Calculated properties

PdRuCo₂ in P2₁/m by HSE06 hybrid DFT => density of states within about 0.2 eV of the Fermi energy 0.416 states/eV per atom, spin polarisation near the Fermi level -27.58 %, maximum spin magnetic moment on a single atom 2.253 μ_B
Mn3IrRhSe8 in Cm, at 4 GPa by HSE12s (remark: not the ground state) => magnetic moment 0.9 μB per atom
Sn3GeO8 in Immm by SCAN => calculated direct band gap 1.556 eV
CoPd5 in P-6m2, +1.6% biaxial strain in the (0001) plane by GGA-PBEsol => mean atomic volume 14 Å³ per atom